| Compound | Space group | System | Method | Remark | Result |
|---|---|---|---|---|---|
| polar orthorhombic (Pca21) Hf0.5Zr0.5O2 with Sm on 6.25% of the cation sites and compensating vacancies on 1.56% of the O sites | - | stress-free, one quasi-random Hf15Zr15Sm2O63 cell, uniform polarization reversal with the polar and spacer layers swapping roles | PBEsol | not checked against measurements | switching barrier Eb 46.3 meV per formula unit; energy of the switched state referenced to the as-built state, dopants staying on the same sites 20.0 meV per formula unit; switched charge density along c divided by two (Ps) 48.3 μC/cm² |
| CH3C(CH2)C(CH2)(CH3)O* → CH3C(CH2)(O)C(CH2)CH2* + H* on Ru(10-11) | - | - | harmonic transition-state theory on RPBE//rev-vdW-DF2 | - | log10 of the forward rate constant in s⁻¹ at 200 °C 9.1; log10 of the forward rate constant in s⁻¹ at 300 °C 9.8; log10 of the forward rate constant in s⁻¹ at 400 °C 10.3; log₁₀(k_−1/s⁻¹), reverse step, per site with θ = 1 for each reacting adsorbate, T = 300 °C 6.2 |
| WSi2 | I4/mmm, No. 139 | free-standing [100] nanowire (d = 1.26 nm), 30 atoms per repeat, as W10Si20 | RPBE on rescaled r²SCAN geometries | not checked against measurements | formation energy per atom relative to the parent bulk crystal at 0 K 0.609 eV/atom; excess energy normalized by the nominal surface area at 0 K 2.25 J m⁻² |
| an extra K atom in amorphous SiO2 with one OH group to six Si | - | charge +1, mean over cells | DD-PBE0 on r²SCAN geometries | not checked against measurements; the glass is a bond-switching model | diffusion barrier for 10 Å of travel starting at the global-minimum site 0.89 eV |
| water-induced Si–O bond rupture facilitated by aqueous NH3 in the organosilicate low-k model compound Si(CH3)(OH)2-OSiH3 | - | 3 further explicit waters, etchant at 1 mol/L, associative path | LC-ωPBE-D3(BJ)/SMD//B3LYP-D4 | this method missed its lab check | activation free energy at 25 °C (largest rise from the reactants or any earlier minimum) 70.5 kJ mol⁻¹; log10(k_Eyring/s⁻¹) per bond at 25 °C with 1 mol/L etchant 0.4 |
| (2H)_O in low-density a-InGaZnO4 (density 5.24 g/cm³) | - | mean over sites, Fermi level at the conduction band minimum, against ½O2 and ½H2 | DD-PBE0 | a learned potential made the glass; not checked against measurements | charged-state formation energy (q = +2) 4.18 eV; charged-state formation energy (q = 0) 3.85 eV |
| rutile TiO2 | - | (101) film at 0% biaxial strain, space group P42/mnm, the ideal rutile cell's axes | PBEsol on r²SCAN+rVV10 geometries | not checked against measurements | site-averaged aa component of the Ti Born effective charge tensor 6.28 e; mean titanium dynamical effective charge along the b axis 6.29 e; mean cc component of the Born effective charge tensor of Ti 7.65 e; site-averaged aa component of the O Born effective charge tensor -3.14 e; mean oxygen dynamical effective charge along the b axis -3.14 e; mean cc component of the Born effective charge tensor of O -3.83 e |
| gas-phase dissociation SiMe(OMe) → Si(OMe) + CH3 | - | - | CCSD(T)//ωB97X-D3(BJ) | not checked against measurements | bond dissociation energy D_0 3.14 eV |
| (31-42)-twin boundary in A3-structured Zr | - | - | PBEsol | the same calculation in r2SCAN missed its lab check; may depend on the cell's size; the boundary is a wide layer | EGB 0.601 J m⁻² |
| wurtzite AlN | P63mc | La on Al's site | r²SCAN | - | QTAIM charge of the La atom with the defect in the 0 charge state 1.80 e |
| a-SiCN:H (39 at.% H, Si36N22C28H54) | - | reaction Si-N + H2O → Si-OH + H-N of one molecule with one Si-N bond, at one 1.79 Å bond picked for a low product, with the attacked Si bonded to 4 N, and the leaving N to 3 Si at angles of 112° and 127° to the bond | r²SCAN+rVV10 | not checked against measurements; the glass is a bond-switching model | energy of the unreacted molecule adjacent to the bond vs. the isolated molecule and guest-free glass 1.10 eV |
| bare Rh(111) | - | S atom (in C4H4S; bonded to C, and to 2 Rh of the surface) of reacted thiophene (rearranged), coverage 1.01 per nm² | PBEsol ΔSCF on r²SCAN+rVV10 geometries | its lab check passed, but had no case like this; other products may be lower | S 2p3/2 core-level binding energy (CLBE, Fermi-level reference, aligned to one measured peak) 162.51 eV |
| a-Si3N4 with 4.3 NH2/nm² and 4.3 NH/nm² | - | bis(ethylcyclopentadienyl)ruthenium adsorbed on a full inhibitor layer of dichlorodimethylsilane (bound by SiMe2Cl2 + H* → SiC2H6Cl* + HCl; 2.6 per nm²), less one molecule per cell,, 1.16 nm² cell | HSE06-D3(BJ)//r²SCAN+rVV10 | not checked against measurements; one patch of a glass that a learned potential made; the slab has a lower form | energy change on adsorption of the intact molecule (negative if bound) -1.01 eV |
| GaAs | - | interstitial Li, charge +1, atom: As with 4 Ga at 2.48 to 2.50 Å and 1 Li at 2.50 Å, 2.5 Å from the defect | r²SCAN | - | ground-state Bader charge of As -0.81 e; change in As Bader charge relative to the perfect crystal -0.14 e |
| the gas-phase addition MoOCl3 + BH3 → MoH(BH2O)Cl3 | - | - | PBE0-D3(BJ)//ωB97X-D3(BJ) | not checked against measurements; part of the path wasn't followed, so the barrier may be higher | transition-state enthalpy at 298 K (relative to the separated reactants, doublet path, step 2 of 2) -28.7 kJ/mol |
| bare W(110) versus amorphous SiO2 with 4.1 OH per nm² | - | initial uptake of (cyclopentadienyl)tris(dimethylamido)hafnium after the inhibitor N,N-dimethylaniline (100 Pa; a full layer wherever it stays), precursor at 10 Pa | transition-state theory on optB88-vdW//r²SCAN+rVV10 (no better than guessing on published processes) | r2SCAN+rVV10 missed its lab check on sticking probabilities; first steps on ideal surfaces, not a film's selectivity; one patch of a glass that a learned potential made; the slab has a lower form; this approach missed its lab check on selectivity; uptake on W(110) is rough | log10[uptake rate on W(110) / uptake rate on SiO2] at 150 °C -17.5; log10[uptake rate on W(110) / uptake rate on SiO2] at 250 °C -16.3; log10[uptake rate on W(110) / uptake rate on SiO2] at 350 °C -15.4 |
| loss of one CH3CH(CH2)CH3 ligand from Al(CH3CH(CH2)CH3)3F* to form Al(CH3CH(CH2)CH3)2F* + CH3CH(CH2)CH3* on the Al-terminated Al3Ta(110) facet | - | - | optB88-vdW//rev-vdW-DF2 | the same calculation in rev-vdW-DF2 missed its lab check; the barrier may be too low, as DFT didn't follow the whole path | activation barrier relative to the adsorbed reactant 0.66 eV |
| the reactant complex of the gas-phase protolysis MoH2Cp2 + HCOOH → MoH2(HCOO)Cp + CpH | - | singlet | ωB97X-D3(BJ) | - | entropy minus the summed entropies of the isolated reactants, all at 1 bar and 298 K -151.0 J/(mol K); total Hirshfeld charge of the reactant 1 fragment 0.08 e |
| Si2N2O | Cmc21 | O on N's site next to interstitial H, charge -1, spin 1/2, about C1 symmetry, nucleus: Si with 1 O at 1.63 Å and 3 N at 1.73 Å, 4.99 Å from the atom with the most spin | r²SCAN on HSE06 geometries | this charge is never the stable one | spin-up minus spin-down electron count in the atom's Voronoi cell 0.010 electrons |
| transition structure for formation of SiHI2CH2CH3 and ZnH(C2H5) via gas-phase ligand exchange of SiH2I2 with Zn(C2H5)2 | - | singlet path | ωB97X-D3(BJ) | - | bond-forming Zn···H distance 1.81 Å; Mayer's bond order for the nascent zinc-hydrogen bond 0.34 |
| wurtzite GaN with 8.33% B on the cation sublattice | - | (0001) film at +3% biaxial strain, one quasi-random Ga44B4N48 cell, uniform polarization reversal through the layered hexagonal structure | PBEsol | - | switched charge density along c divided by two (Ps) 127.4 μC/cm² |
| clean Si(100)-p(2×2) with buckled dimers | - | C atom (bonded to 2 H, N and C; one of 2 alike) of intact adsorbed SiH3(NEt2), coverage 0.85 per nm² | r²SCAN on r²SCAN+rVV10 geometries | at best metastable, as a reacted form is lower | ground-state Bader charge of C 0.25 e; Q_Bader of C (final state, incl. core-hole charge) -0.77 e; adsorbate's uptake of Bader electrons in response to core ionisation (overstates the charge transfer) 0.25; highest minus lowest initial-state C 1s core-level shift (CLS) among like atoms 0.09 eV |
| bare Cu(111) | - | tricarbonyl(trimethylenemethane)ruthenium adsorbed on a full inhibitor layer of 1-hexyne (bound by BuCCH → C6H9* + ½ H2; 6.1 per nm²), less one molecule per cell,, 1.48 nm² cell | rev-vdW-DF2//r²SCAN+rVV10 | not checked against measurements | energy change on adsorption of the intact molecule (negative if bound) -0.41 eV |
| gas-phase reaction HfCpCl3 + cyclo[NHSiH2NHSiH2] → Hf(NHSiH2NHSiH2Cl)CpCl2 | - | second reactant: a molecular model of a silazane ring of two Si; surface modeled: silicon nitride | transition-state theory with Eckart tunneling on ωB97M-V//ωB97X-D3(BJ) | not checked against measurements; a structure keeps a stray imaginary mode; overstated, as the saddle lies below the reactants | log10 of the bimolecular rate constant in cm³/(molecule·s) at 100 °C (high-pressure limit) -15.4; log10 of the bimolecular rate constant in cm³/(molecule·s) at 200 °C (high-pressure limit) -15.7; log10 of the bimolecular rate constant in cm³/(molecule·s) at 300 °C (high-pressure limit) -15.8; log10 of the bimolecular rate constant in cm³/(molecule·s) at 400 °C (high-pressure limit) -15.9 |
| gas-phase negative ion formation via e⁻ + GeF3Cl → GeF2Cl + F⁻ | - | - | B2GP-PLYP-D3(BJ)//ωB97X-D3(BJ) | not checked against measurements | thermodynamic threshold energy at 0 K 1.87 eV |
| (311) twinning boundary in β-phase Sn | - | - | r²SCAN | not checked against measurements | energy per unit area to cleave the defect-free crystal along the boundary planes 0.94 J m⁻² |
| a-InGaZnO (In:Ga:Zn = 3:1:1) | - | O atom (bonded to 4 In; 3.40 Å from the defect) at interstitial H (charge +1; as a hydroxyl; nearest metals In at 2.5 Å, In at 2.8 Å, In at 2.9 Å, In at 3.1 Å and In at 3.1 Å) | HSE06 on r²SCAN geometries | such values missed their lab check; a learned potential made the glass | ¹⁷O quadrupolar coupling constant C_Q 2.31 MHz |
| surface reaction MoNBr3(ads) → MoBr3(ads) + N(ads) on the Mo/N termination of β-Mo2N(001) | - | - | harmonic transition-state theory on RPBE//rev-vdW-DF2 | the barrier may be far too high, as the path may not begin at the reactant's lowest pose; a reactant or product has no intact minimum | log10 of the forward rate constant in s⁻¹ at 200 °C -6.0; log10 of the forward rate constant in s⁻¹ at 300 °C -2.6; log10 of the forward rate constant in s⁻¹ at 400 °C -0.3 |
| an isolated pair of neutral Sr and In atoms | - | lowest electronic state found | scalar-relativistic r²SCAN | - | ΔE from the lowest to the next-lowest electronic configuration found at R = 0.3 Å 0.17 eV; ΔE from the lowest to the next-lowest electronic configuration found at R = 0.35 Å 0.27 eV; ΔE from the lowest to the next-lowest electronic configuration found at R = 0.4 Å 0.20 eV; ΔE from the lowest to the next-lowest electronic configuration found at R = 0.45 Å 0.92 eV; ΔE from the lowest to the next-lowest electronic configuration found at R = 0.5 Å 0.57 eV; ΔE from the lowest to the next-lowest electronic configuration found at R = 0.6 Å 0.18 eV |
| Lu/Ta co-substituted Hf0.5Zr0.5O2 (monoclinic, P21/c) with cation fractions of 12.5% and 12.5%, respectively | - | stress-free, one quasi-random Hf12Zr12Lu4Ta4O64 cell | r²SCAN | - | average clamped static dielectric constant 19.4; smallest principal component of the clamped static dielectric tensor 15.8; intermediate principal low-frequency dielectric constant at constant strain, ionic plus electronic 20.2; largest eigenvalue of the static dielectric tensor at fixed strain 22.2 |
| TaB | Cmcm | r2SCAN structure, axes c < a < b | r²SCAN + Boltzmann transport with a constant mean free path | not checked against measurements | transverse orbital magnetoresistance ratio averaged over three axes for field times mean free path of 100 T nm 1.4 %; transverse orbital magnetoresistance ratio averaged over three axes for field times mean free path of 1000 T nm 49 %; relative resistivity change from orbital motion in a longitudinal magnetic field, averaged over three axes at Bℓ = 100 T nm 0.90 %; relative resistivity change from orbital motion in a longitudinal magnetic field, averaged over three axes at Bℓ = 1000 T nm 27 % |
| gaseous W(CO)2(PH3) | - | name: dicarbonyl(phosphine)tungsten | ωB97X-D3(BJ) | - | tungsten–carbon distance (centre to ligand) 1.896 Å; W–P distance 2.292 Å; angle between two W–C bonds 86 °; C–W–P angle 86 ° |